First-principles data

crystal	space group	case	method	remark	base-10 logarithm of the solid solubility of oxygen at 100 °C in atoms per matrix atom	base-10 logarithm of the solid solubility of oxygen at 400 °C in atoms per matrix atom	base-10 logarithm of the solid solubility of oxygen at 800 °C in atoms per matrix atom
tantalum disilicide	P6222	O interstitial, P_H2O = P_H2 = 1 bar, solid solution only, compounds not considered	RPBE on rescaled r2SCAN geometries	not checked against measurements	-37.2	-21.5	-14.1